DFT results

Ru3HfSc2 [P4/mmm] | r2SCAN | E_form -0.7 eV/atom
BaAu6Ge2 [P4/mmm] | r2SCAN (remark: metallic, and in good metals electrons carry most of the heat) | K/G 3.39 | longitudinal elastic wave velocity (vl) 2.92 km/s | transverse speed of sound 1.34 km/s | Debye velocity 1.52 km/s | characteristic Debye temperature Θ 165 K | κ_min 0.42 W/mK
Zn6CuRhSr2 [Fm-3m] | r2SCAN | minimum copper–zinc bond distance d_min 2.33 Å | minimum rhodium–zinc bond distance d_min 2.40 Å | minimum strontium–zinc bond distance d_min 3.34 Å
NpSr2K3S6 [C2/m] | r²SCAN+rVV10 | net magnetization 0.0 Bohr magnetons per atom
BiZr2 [C2/m] | r2SCAN | ⟨q_Bader⟩(Zr) 0.64 e | ⟨q_Bader⟩(Bi) -1.29 e
ZnAg2Mg6 [P-3m1] | r2SCAN | Re(ε) at 633 nm -31 | ε″(633 nm) 21
NbTa2Se6 [C2/m] | r²SCAN+rVV10 | electron occupation of the 5d subshell per tantalum atom 3.8 | electron occupation of the 4d subshell per niobium atom 4.2 | centroid of the occupied Nb 4d PDOS (EF = 0) -2.90 eV | electron occupation of the 4p subshell per selenium atom 4.3 | centroid of the occupied Se 4p PDOS (EF = 0) -3.39 eV
SrGa2As2 [R-3m] | r²SCAN+rVV10 | D(EF) 0.001 per eV per atom
Li4CrGeO6 [C2] | HSE06 | largest unsigned sphere-projected magnetic moment among chromium sites 1.68 μB
Ce3Tl [Pm-3m] | r2SCAN | cerium 5d density of states at the Fermi energy per eV per cerium atom 0.58 | cerium 4f density of states at the Fermi energy per eV per cerium atom 1.84 | thallium 6s density of states at the Fermi energy per eV per thallium atom 0.006 | thallium 6p density of states at the Fermi energy per eV per thallium atom 0.18
ZrCrO4 [P1] | r²SCAN+U | average volume per atom 11 Å^3/atom
Mg2NaIO6 [Pnnm] | HSE06 | calculated smallest direct gap 4.47 eV | calculated SOC-corrected band gap 4.48 eV | calculated lowest direct bandgap including spin-orbit interaction 4.48 eV
Ti2TaCo [P4/mmm] | r2SCAN | μ_Ti -0.12 μB | μ_Ta -0.04 μB | μ_Co 1.33 μB
Zn2SrF6 [C2/m] | r2SCAN | E_form -3.1 eV/atom
CuMn2O5 [C2/c] | r²SCAN+U | average volume per atom 10 Å^3/atom
C10H9CuN2O8 [P-1] | r²SCAN+rVV10 shifted to the HSE06 gap | calculated absorption onset relative to the band gap 0.69 eV | direct absorption onset at α = 10 μm⁻¹ 3.00 eV | linear absorption coefficient (direct transitions, 589 nm) 0.00 per μm | ideal solar cell efficiency η (thickness L = 0.5 μm, direct absorption) 8.1 %